1. Zr2N2S (P-3m1), -0.8% uniaxial strain along [0001]: r²SCAN theoretical smallest direct gap 1.933 eV
2. high-pressure clinoenstatite (MgSiO3), at 8 GPa: DD-PBE0 theoretical smallest direct gap 8.981 eV; vs measured: MgSiO3 (enstatite, Pbca) at ambient pressure: band gap = 8.8 eV (300 K, normal-incidence specular reflectance)